DFT results

With r2SCAN+rVV10, we obtain for CaAgBi₂ (P4/nmm, No. 129) a V/N of 26.7 Å3/atom.

Calculations on Sc₂Ni (Pnma, No. 62) with r2SCAN yield a V/N of 18.7 Å3/atom.